formula, system, method, remark, net Mo growth per cycle (100 °C) [atoms/nm²]
Mo deposition on an Mo(111) substrate by thermal ALD with sequential exposures to MoCl₄ and then H₂, "doses: 10 Pa for 2 s then 100 Pa for 10 s, with 5 s purges", a mean-field microkinetic model on RPBE//rev-vdW-DF2 (worse than guessing on published processes), "this model missed its lab check; no growth of Mo; that may be false, as this functional puts deposition too far uphill", 0.00